First-principles data

Within PBE, the (1 0 1) surface plane of GaTh [Pnma] is found to have an E_surf of 1.29 J m⁻². The (2 0 1) surface plane of Pt2LaSi2 [P4/nmm] was studied in r2SCAN, where its E_surf equals 1.36 J m⁻².